Q: What does DFT (LDA) give for the Cu2Si (10-10) surface (P-62m) (thickness t = 15.9 Å)?
A: The calculated E_gap is 0.00 eV.

Task: estimate the N12-SX result for ScInAl (P-6m2).
Answer: calculated E_gap 0.00 eV

Q: What does DFT-HSE06 give for the MgAl2B6 (10-10) surface (P6/mmm) (thickness t = 4.5 Å)?
A: The calculated E_gap is 0.00 eV.

Task: estimate the HISS+SOC result for the (110) surface of Ba4Sr3Ca2 (C2/m) (12.5 Å film).
Answer: calculated E_gap 0.00 eV

Task: estimate the DFT-HSE06 result for the Cr2C (11-20) surface (R-3m) (thickness t = 5.5 Å).
Answer: calculated E_gap 0.00 eV

Q: What does DFT-PBEsol give for ordered Ga0.6Al0.4As (I-4m2)?
A: The calculated E_gap is 0.93 eV.
Measurements on Ga0.6Al0.4As (alloy, F-43m) find a band gap of 1.92 eV (film, 296 K, band-edge photoluminescence peak energy, composition by AES).

Task: estimate the DFT-HSE06 result for Ba5TaNb3O15 (P3m1).
Answer: calculated E_gap 4.32 eV

Task: estimate the HSE12s+SOC result for SnSeTe (C2/m).
Answer: calculated E_gap 0.00 eV

Task: estimate the DFT-PBEsol result for Cd2OSe (Pnma).
Answer: calculated E_gap 0.00 eV

Task: estimate the HSE12s result for the Sc3Pd7 (100) surface (C2/m) (thickness t = 7.0 Å).
Answer: calculated E_gap 0.00 eV

Q: What does DFT-HSE06 give for a (10-10) surface slab of HfAgZn (~13 Å thick, indexed on the ordered crystal's axes, outermost Ag replaced by Au)?
A: The calculated E_gap is 0.00 eV.

Q: What does DFT-HSE06 give for In2Ga3N3As2 (Cm)?
A: The calculated E_gap is 0.00 eV.

Task: estimate the DFT (LDA) result for the (100) surface of Y3Cu2 (Cmmm) (6.6 Å film).
Answer: calculated E_gap 0.00 eV

Task: estimate the DFT-HSE06 result for Y2Ni4AlGe3 (P-4m2).
Answer: calculated E_gap 0.00 eV

Task: estimate the BEEF-vdW result for PtNb2Se6 (C2/m).
Answer: calculated E_gap 0.00 eV

Task: estimate the HSE03 result for the Mn2Pd6Ag (100) surface (C2/m) (thickness t = 8.2 Å) (remark: not the ground state).
Answer: calculated E_gap 0.00 eV

Q: What does DFT-HSE06 give for the (11-20) surface of NaF3 (R-3m) (5.6 Å film)?
A: The calculated E_gap is 4.24 eV.

Task: estimate the DFT-r2SCAN result for the (001) surface of Sr2SnS3 (C2/c) (15.9 Å film).
Answer: calculated E_gap 2.24 eV

Task: estimate the r2SCAN+D3(BJ)+SOC result for the MoRh2Al (110) surface (P4/mmm) (thickness t = 9.9 Å).
Answer: calculated E_gap 0.00 eV

Task: estimate the DFT-HSE06 result for a (101) surface slab of Sc2O (t ≈ 12 Å, outermost Sc atoms replaced with Lu).
Answer: calculated E_gap 0.00 eV

Task: estimate the DFT-r2SCAN result for the AgAl (0001) surface (P63/m) (thickness t = 9.4 Å).
Answer: calculated E_gap 0.00 eV

Task: estimate the HSE12s result for a (001) film of Fe2Pd8Au (about 12 Å thick (on the ordered crystal's own axes), with Pt for the outermost Pd).
Answer: calculated E_gap 0.00 eV

Task: estimate the HISS result for Ti4Nb4Rh (I4/mmm).
Answer: calculated E_gap 0.00 eV

Q: What does DFT-PBEsol give for the B1 ZnO (110) surface (thickness t = 6.0 Å) (remark: doubtful: the gap is so narrow that the bands may be crossed or inverted)?
A: The calculated E_gap is 0.02 eV.
When bulk ZnO (hexagonal) is measured, the band gap is 3.3 eV (4 K, direct).